Computed values

1. RbTiO(PO4) (Pna21), interstitial Rb: r²SCAN with HSE06 band edges (remark: further charges may be stable) ZPL for capture of a valence-band hole (initial charge state 0) 3.74 eV, reorganization energy for hole capture by the q = 0 defect 0.92 eV, average phonon energy for hole capture in charge state 0 98 meV, lower bound on the Huang–Rhys factor S for hole capture in charge state 0 9.4, classical hole capture barrier from the configuration coordinate diagram (initial charge 0) 2.17 eV, luminescence peak if a centre of charge 0 captures a hole radiatively 2.83 eV
2. Mg3SeS2 (Immm), Tm incorporated on the Mg sublattice, 4i position, fractional coordinates 0, 0, 0.33: HSE06 (remark: further charges may be stable; 4f levels left out) (+1/0) charge transition level above the VBM 3.20 eV, (+1/0) charge transition level below the CBM 0.02 eV
3. ordered Sr0.5Ca0.5O (I41/amd), Sr vacancy: r²SCAN with HSE06 band edges spectral width of the emission at T = 300 K (e⁻ capture, initial q = -1) 0.55 eV
4. BaLa2ZnS5 (I4/mcm), Y on Ba's site, in the growth that favours it most: r²SCAN with HSE06 band edges defect formation energy at mid-gap 1.00 eV
5. palladium monotelluride (R-3m): r²SCAN+rVV10 formation energy per atom -0.30 eV per atom [experimental value: PdTe (kotulskite, P63/mmc): formation enthalpy -37.7 kJ/mol (298.15 K)]
6. SrAs2O6 (P-31m), F on O's site: HSE06 (remark: further charges may be stable) (+1/-1) charge transition level above the VBM 4.47 eV, (+1/-1) charge transition level below the CBM 1.12 eV
7. MgTa2Ir3Sb3 (Cc), O on Sb's site, site 4a at 0.27 0.42 0.75: r²SCAN with HSE06 band edges (remark: further charges may be stable) N_unpaired (q = 0) 1, N_unpaired (q = -1) 0.00, N_unpaired (q = -3) 0.00
8. β-vanadia (P21/m), C incorporated on the O sublattice, 2e site (0.68, 0.25, 0.0): r²SCAN+rVV10 with HSE06 band edges (+4/+3) charge transition level above the VBM 0.86 eV, (+4/+3) charge transition level below the CBM 2.03 eV
9. CuAu-ordered copper aluminium disulphide, excess electron self-trapped as a small polaron: r2SCAN (remark: no self-trapped carrier was found) polaron self-trapping energy 0.00 eV
10. GeSbTe3 (R-3), Ge and Sb on each other's sites, charge: 0: r²SCAN+rVV10 energy required to interchange two atoms on nearby lattice sites 0.86 eV
11. Cd3BeTe4 (P-43m), F incorporated on the Te sublattice: HSE06 (+1/-1) charge transition level above the VBM 1.18 eV, (+1/-1) charge transition level below the CBM 0.92 eV
12. VP2O7 (P21), (100) face, top layer O, then O: r²SCAN+U tensile surface stress τ averaged over in-plane directions -0.5 N/m
13. chalcopyrite BeSiAs2, Be self-interstitial: r²SCAN with HSE06 band edges E_ZPL (electron capture, initial charge +2) 0.98 eV, reorganization energy for electron capture by the q = +2 defect 0.43 eV, luminescence peak if a centre of charge +2 captures an electron radiatively 0.55 eV, spectral width of the emission at T = 300 K (e⁻ capture, initial q = +2) 0.35 eV
14. La3Cu3Bi4 (I-43d), Cu vacancy: HSE06 (0/-1) charge transition level above the VBM 0.01 eV, (0/-1) charge transition level below the CBM 0.52 eV
15. Y2Hf2O5Se2 (I4/mmm), interstitial H atom, in the growth limit that most favours this defect: r²SCAN with HSE06 band edges defect formation energy at mid-gap 1.41 eV
16. magnesium silicon diphosphide (Pna21), (010) face, top layer P, then MgSi, from the bulk band edges: r2SCAN ionization potential 5.67 eV
17. InN0.977Sb0.023 (P63mc), random alloy: HSE06 computed band-gap energy (incl. SOC) 0.37 eV
18. CaMgSi (Pnma), (101) surface, ending in CaSi over Ca, from the bulk band edges: HSE06 conduction band minimum below the vacuum level 2.65 eV
19. PbTi2O6 (C2/m), Ti self-interstitial: DD-RSH-CAM (remark: further charges may be stable) (+1/0) charge transition level above the VBM 2.83 eV, (+1/0) charge transition level below the CBM 0.00 eV
20. thallous formate (Pnna), H self-interstitial, equilibrated with the crystal's decomposition phases: r²SCAN with HSE06 band edges E_f(q = +1, E_F = E_VBM) -1.29 eV, E_f(q = -1, E_F = E_VBM) 3.76 eV
21. Sr6ZrO8 (Fm-3m), Li incorporated on the Sr sublattice: HSE06 (+1/-1) charge transition level above the VBM 0.94 eV, (+1/-1) charge transition level below the CBM 4.36 eV
22. ordered BaZr0.125Ti0.875O3 (I4mm), neutral Ba vacancy, 8c site (0.25, 0.25, 0.25), under Ba-rich conditions: r2SCAN defect formation energy without geometry optimisation 10.30 eV, change in net magnetisation 0.0 μB
23. Zn0.896Cd0.104S (P63mc), random-alloy phase: r²SCAN+rVV10 volume 19.9 Å^3/atom
24. Pb3ZrTi2O9 (Cm), Nb on Zr's site: r²SCAN with HSE06 band edges 300 K emission peak width (FWHM) for capture of a VBM hole by the 0 charge state 0.41 eV